crystal & space group & system & method & result \\
\hline
rhombohedral Hf3Sc5N8 & R-3m, rhombohedral & S-for-N substitution (SN) (next to 3 Hf and 3 Sc), substituted fraction x = 1/16 & DFT-HSE06 & density of states N(E) averaged over approximately EF ± 0.4 eV 0.190 states/eV per atom \\
tetragonal CoRu5NbTa & P4/mmm, tetragonal & Ni-for-Co substitution (NiCo), substituted fraction x = 1/4 & DFT-PBEsol & density of states N(E) averaged over approximately EF ± 0.4 eV 1.079 states/eV per atom \\
tetragonal AgRbF3 & I4/mcm, tetragonal & - & DFT (LDA) & density of states N(E) averaged over approximately EF ± 0.4 eV 0.261 states/eV per atom \\
Ni2AgSn4 & C2/m & - & DFT-r2SCAN & density of states N(E) averaged over approximately EF ± 0.4 eV 0.349 states/eV per atom \\
hexagonal Y5Sb3 & P63/mcm, hexagonal & - & AM05 & density of states N(E) averaged over approximately EF ± 0.4 eV 0.796 states/eV per atom \\
PtAg15 & P-6m2 & neutral Ag vacancy (site 2 of 5), 32-atom cell & DFT-PBEsol & density of states N(E) averaged over approximately EF ± 0.4 eV 0.310 states/eV per atom \\
hexagonal VS & P-6m2, hexagonal & Ti-for-vanadium substitution (Ti_V), substituted fraction x = 1/18 & DFT-PBEsol & density of states N(E) averaged over approximately EF ± 0.4 eV 0.684 states/eV per atom \\
rhombohedral Al3GaHf2 & R-3m, rhombohedral & neutral Al-on-Hf antisite defect (AlHf), supercell size: 24 atoms & LDA (VWN) & density of states N(E) averaged over approximately EF ± 0.4 eV 0.394 states/eV per atom \\
monoclinic CrV3Nb2W2C6 & Pm, monoclinic & - & DFT-HSE06 & density of states N(E) averaged over approximately EF ± 0.4 eV 0.372 states/eV per atom \\
orthorhombic RhLa2Ge & Amm2, orthorhombic & neutral Rh vacancy (VRh), supercell size: 24 atoms & r²SCAN+SOC & density of states N(E) averaged over approximately EF ± 0.4 eV 0.706 states/eV per atom \\
triclinic Zr2Hf2C3 & P-1, triclinic & O-for-C substitution (OC) (next to 3 Hf and 3 Zr), substituted fraction x = 1/12 & DFT-PBEsol & density of states N(E) averaged over approximately EF ± 0.4 eV 0.349 states/eV per atom \\
anti-ThCr2Si2-type BiLa2O2 & - & Ta-for-Bi substitution (TaBi), substituted fraction x = 1/5 & DFT-PBEsol & density of states N(E) averaged over approximately EF ± 0.4 eV 0.371 states/eV per atom \\
B2 AlNi & Pm-3m, cubic & Ir-for-Al substitution (IrAl), substituted fraction x = 1/16 & DFT (LDA) & density of states N(E) averaged over approximately EF ± 0.4 eV 0.437 states/eV per atom \\
YSc3Si6Ge6 & Cm & - & r²SCAN+SOC & density of states N(E) averaged over approximately EF ± 0.4 eV 0.332 states/eV per atom \\
gray antimony (Sb) & - & - & AM05 & density of states N(E) averaged over approximately EF ± 0.4 eV 0.175 states/eV per atom \\
monoclinic TiNb2C3 & C2/m, monoclinic & neutral Ti-on-Nb antisite defect (TiNb) (site 2 of 3), supercell size: 36 atoms & DFT-r2SCAN & density of states N(E) averaged over approximately EF ± 0.4 eV 0.321 states/eV per atom \\
orthorhombic IrZrP & Pnma, orthorhombic & - & r²SCAN+D3(BJ)-ATM+SOC & density of states N(E) averaged over approximately EF ± 0.4 eV 0.234 states/eV per atom \\
orthorhombic PdIrLaSb2 & Cmme, orthorhombic & Pb-for-Sb substitution (PbSb) (4-fold site), substituted fraction x = 1/12 & optB88-vdW & density of states N(E) averaged over approximately EF ± 0.4 eV 0.470 states/eV per atom \\
ZnTi2N MAX phase & - & Mo-for-Ti substitution (MoTi), substituted fraction x = 1/16 & DFT (LDA) & density of states N(E) averaged over approximately EF ± 0.4 eV 0.553 states/eV per atom \\
cubic RhIrHfSc & F-43m, cubic & Ni-for-Rh substitution (NiRh), substituted fraction x = 1/8 & HSEsol & density of states N(E) averaged over approximately EF ± 0.4 eV 0.471 states/eV per atom \\
ScZrN & P3m1 & P substituting for N, 1 in 9 & DFT-PBEsol & density of states N(E) averaged over approximately EF ± 0.4 eV 0.756 states/eV per atom \\
rhombohedral CuLaO3 & - & - & DFT (LDA) & density of states N(E) averaged over approximately EF ± 0.4 eV 0.262 states/eV per atom \\
triclinic TiCrCN & P-1, triclinic & - & DFT-r2SCAN & density of states N(E) averaged over approximately EF ± 0.4 eV 0.259 states/eV per atom; maximum atom-resolved spin moment 2.401 μ_B \\
tetragonal AuNiV2 & P4/mmm, tetragonal & neutral vanadium vacancy (Vac_V), supercell size: 32 atoms & DFT-PBEsol & density of states N(E) averaged over approximately EF ± 0.4 eV 1.033 states/eV per atom \\